Calculated properties

compound & symmetry & functional & ΔHf [eV/atom] \\
\hline
Co1 Ge2 K3 O7 & C2/c & PBE+U & -1.97 \\